{"formula": "Ca₂Ga₂O₅", "sg": "Ima2", "xc": "r²SCAN+U, scaled to measurement", "photoluminescence (PL) emission energy of divalent manganese from r2SCAN with a Hubbard U correction [eV]": 1.86}
{"formula": "Ag₂Cd₃Cl₈", "sg": "C2/m", "xc": "r²SCAN+U, scaled to measurement", "photoluminescence (PL) emission energy of divalent manganese from r2SCAN with a Hubbard U correction [eV]": 1.82}
{"formula": "Rb₃Mg₂Cl₇", "sg": "I4/mmm", "xc": "r²SCAN+U, scaled to measurement", "photoluminescence (PL) emission energy of divalent manganese from r2SCAN with a Hubbard U correction [eV]": 2.15}
{"formula": "(H₃O)MgZr₂(HSO₄)(SO₄)₅·3H₂O", "sg": "P1", "xc": "r²SCAN+U, scaled to measurement", "photoluminescence (PL) emission energy of divalent manganese from r2SCAN with a Hubbard U correction [eV]": 1.93}
{"formula": "beta-MgSO₄", "xc": "r²SCAN+U, scaled to measurement", "photoluminescence (PL) emission energy of divalent manganese from r2SCAN with a Hubbard U correction [eV]": 1.80}
{"formula": "ZnAlON", "sg": "Pmc2₁", "xc": "r²SCAN+U, scaled to measurement", "photoluminescence (PL) emission energy of divalent manganese from r2SCAN with a Hubbard U correction [eV]": 1.80}
{"formula": "Mg₂CdWO₆", "sg": "R3", "xc": "r²SCAN+U, scaled to measurement", "photoluminescence (PL) emission energy of divalent manganese from r2SCAN with a Hubbard U correction [eV]": 1.65}
{"formula": "MgCdSe₂", "sg": "I4̄2d", "xc": "r²SCAN+U, scaled to measurement", "photoluminescence (PL) emission energy of divalent manganese from r2SCAN with a Hubbard U correction [eV]": 2.28}